MnO3Se in Pnma by r²SCAN+U+rVV10 => formation energy -1.4 eV per atom; vs measured: MnO3Se (amorphous): formation enthalpy -165.9 kcal/mol (298 K, solution calorimetry)
BaCu3O5Sb in C2/c by DFT (r2SCAN) => formation energy -1.4 eV per atom
Mg2Cd3Ge5P10 in I-4 by hybrid DFT (HSE06) => formation energy -0.3 eV per atom
CoPdV in I4mm by DFT (r2SCAN) => formation energy -0.1 eV per atom